Cl at the Σ5 (001) twist grain boundary in bcc Mo, one solute atom per 0.99 nm² | PBEsol (remark: the same calculation in r2SCAN missed its lab check) | segregation energy at the most stable site, relative to a substitutional site in bulk Mo (negative = favorable segregation) -1.89 eV